First-principles data

According to r2SCAN+rVV10 with HSE06 band edges, I41/amd Mo2N(001) on Ibam SiSe2(010) (remark: this method failed a lab check: a barrier's change between two metals on one substrate) has an electron barrier of 1.43 eV and a hole barrier of 1.22 eV.
At the r2SCAN+rVV10 level, P31c Ge3N4(10-10) on Pm-3m BaSnO3(110) shows a work of separation of 1.69 J/m², a shortest distance across of 1.83 Å and an interface dipole of 1.37 eV.
According to DFT (r2SCAN), the 4H-SiC/a-Si₀.₆La₀.₄O₁.₈ interface (remark: a learned potential made the glass) has an insulator density of 4.076 g/cm³ and an insulator's optical permittivity of 2.962.
According to hybrid DFT (HSE06), interstitial sodium at a rough SiO₂/Si(001) interface (impurity sheet density 1.69×10¹⁴ cm⁻²) (remark: energies inside the insulator are largely the cost of charging the slab; an idealized interface; this method failed its lab check) has an energy relative to the main interface site (as an interstitial, in the interior of Si) of 2.35 eV and an energy relative to the main interface site (as an interstitial, in the interface) of 0.00 eV.
According to r2SCAN with HSE06 band edges, the interface between IrTe₂ and Ga₂AsSb(110) (remark: this method failed its lab check) has an electron barrier of 0.25 eV and a hole barrier of 0.16 eV.
At the r2SCAN+rVV10 with HSE06 band edges level, TaSi₂(10-10) (P6₄22) on top of CuAlS₂(101) (I-42d) (remark: this method failed a lab check: a barrier's change between two metals on one substrate) shows an electron barrier of 1.61 eV and a hole barrier of 1.52 eV.
At the r2SCAN+rVV10 level, BaO(100) (Fm-3m)/BaSrTi₂O₆(110) (I4mm) [perovskite (100)] shows a work of separation of 3.03 J/m², a shortest distance across of 1.96 Å and an interface dipole of -2.99 eV.
At the r2SCAN+rVV10 level, P-6m2 WC(10-10) on Fd-3m MgSc2S4(100) shows a shortest distance across of 1.79 Å.
At the DFT (r2SCAN) level, ScAs on AlGaSb2(110) shows an interface energy of 1.05 J/m².
According to r2SCAN with HSE06 band edges, a-ZrO₂ covered by crystalline Mo, with 7 O/nm² at the interface (remark: a learned potential made the glass; doubtful) has a hole barrier of 3.519 eV.
At the r2SCAN+rVV10 level, Au(111) deposited on GaPO₄(01−12) (berlinite structure) shows a spacing of 2.54 Å.
According to r2SCAN+rVV10, the Ti(0001)–ML MoSe₂ interface has a unrelaxed work of separation of 1.863 J/m², a spacing of 2.301 Å, a work function of the contact of 4.652 eV and a change of vacuum level on adding the sheet of -0.151 eV.
At the r2SCAN+rVV10 level, BAs(110) (F-43m)/CaS(100) (Fm-3m) shows a work of separation of 0.33 J/m², a shortest distance across of 2.01 Å and an interface dipole of 1.24 eV.
At the r2SCAN+rVV10 with HSE06 band edges level, PdSe₂(001) (Pbca) on top of CoCr₂O₄(100) (Fd-3m) shows a valence offset (film less substrate) of 1.55 eV.
At the r2SCAN+rVV10 with HSE06 band edges level, LaSe(100) (Fm-3m) on top of BaSe₃(100) (P-42₁m) (remark: this method failed a lab check: a barrier's change between two metals on one substrate) shows an electron barrier of 1.16 eV and a hole barrier of 0.70 eV.
At the r2SCAN+rVV10 level, MoO₂(001) (P4₂/mnm)/TaN(100) (Fm-3m) shows a work of separation of 2.61 J/m², a shortest distance across of 1.89 Å and a contact potential of 1.23 eV.
According to HSE06 with spin–orbit coupling, the Si₁₋ₓGeₓ (x = 0.9375)–HgₓZn₁₋ₓSe (x = 0.125) heterointerface on Ge(110) has a hole barrier from the first layer into the second of 1.201 eV, a calculated first layer's gap of 0.740 eV and a calculated second layer's gap of 1.851 eV.
According to r2SCAN with HSE06 band edges, a-Al₂O₃ covered by crystalline Mo₃AlN₄, with 4.5 O/nm² at the interface (remark: a learned potential made the glass; doubtful) has a hole barrier of 3.252 eV.
At the r2SCAN+rVV10 level, Pd₂B(010) (Pnnm)/SnSe(010) (Cmcm) shows a shortest distance across of 2.61 Å and an interface dipole of 0.57 eV.
At the r2SCAN+rVV10 level, C(110) (Fd-3m)/ScPtSb(110) (F-43m) shows a shortest distance across of 2.18 Å.
According to r2SCAN+rVV10 with HSE06 band edges, SnF₄(001) (I4/mmm) on top of YPO₄(110) (I4₁/amd) has a valence offset (film less substrate) of -1.76 eV and a conduction offset (film less substrate) of -4.09 eV.
According to r2SCAN+rVV10, a CdPSe₃/MoSi₂N₄ heterobilayer has a binding energy of 15.72 meV/Å², a spacing of 3.397 Å and an interface dipole of 0.094 eV.
According to r2SCAN+rVV10 with HSE06 band edges, P6/mmm ZrB2(10-11) on P42/mnm MgF2(110) (remark: this method failed a lab check: a barrier's change between two metals on one substrate) has an electron barrier of 2.49 eV and a hole barrier of 7.14 eV.
At the a dielectric-dependent hybrid with spin–orbit coupling level, the β-Al₀.₅In₀.₂₅Ga₁.₂₅O₃–β-(InₓGa₁₋ₓ)₂O₃ (x = 0.125) heterointerface on β-Al₀.₅In₀.₂₅Ga₁.₂₅O₃(−201) shows an electron barrier from the first layer into the second of -0.316 eV, a calculated first layer's gap of 5.127 eV and a calculated second layer's gap of 4.841 eV.
When CdS (F-43m) is measured, the band gap is 2.4 eV (zincblende, 300 K, direct). According to r2SCAN+rVV10, CdS (F-43m, cubic) has a calculated band gap with spin-orbit coupling of 1.49 eV.
At the r2SCAN with HSE06 band edges level, crystalline Ta3ScN4 on amorphous ZrO2 with 4.5 O/nm² between them (remark: a learned potential made the glass; doubtful) shows a hole barrier of 3.645 eV.
At the r2SCAN with hybrid band edges level, amorphous Nb0.6Sc0.4O1.8N0.2 on InAs (remark: a learned potential made the glass; this method failed its lab check) shows an electron barrier of 2.136 eV and a hole barrier of 2.397 eV.
At the r2SCAN with hybrid band edges level, the 4H-SiC/a-Si₀.₈Hf₀.₂O₁.₇₁N₀.₁₉ interface (remark: a learned potential made the glass) shows a hole barrier of 2.362 eV.
According to r2SCAN+rVV10, GaN(0001)A (P6₃mc)/ZrS₂(0001) (P-3m1) has a work of separation of 1.36 J/m², a shortest distance across of 1.68 Å and an interface dipole of -0.75 eV.
At the r2SCAN+rVV10 level, Ag(001) deposited on Mg-terminated KMgF₃(001) (cubic perovskite structure) (remark: this method failed a lab check: a work of adhesion's change between two substrates) shows a work of separation of 0.47 J/m², a work of adhesion (at most twice the metal's surface energy) of 0.47 J/m² and a contact angle of 129 degrees.
According to r2SCAN+rVV10, IrF₃(01-12) (R-3c)/MgB₉N(0001) (R-3m) has a work of separation of 2.55 J/m², a shortest distance across of 1.46 Å and an interface dipole of 3.03 eV.
According to r2SCAN+rVV10 with HSE06 band edges, AuSn(10-10) (P6₃/mmc) on top of InGaO₃(0001) (P6₃/mmc) (remark: this method failed a lab check: a barrier's change between two metals on one substrate) has an electron barrier of -0.18 eV and a hole barrier of 3.48 eV.